At the r2SCAN+rVV10 level, the cubic ZrRh3(110)/monoclinic dicopper tin trisulfide (010) interface shows a minimum interfacial distance of 2.24 angstrom and an interface dipole Δ of -0.508 eV. According to r2SCAN+rVV10, the cubic ScPd3(100)/fcc cobalt(100) interface has an interfacial work of separation of 3.56 J/m², a minimum interfacial distance of 2.48 angstrom and a contact potential difference of 0.350 eV. At the r2SCAN+rVV10 level, the face-centered cubic platinum(111)/monoclinic zinc pyrovanadate (110) interface (remark: this method failed a lab check: work of separation) shows an interfacial work of separation of 1.10 J/m². At the r2SCAN+rVV10 level, P212121 KAs(001) on I41/amd LuVO4(100) shows an interfacial work of separation of 0.607 J/m², a minimum interfacial distance of 2.58 angstrom and an interface dipole Δ of -2.81 eV.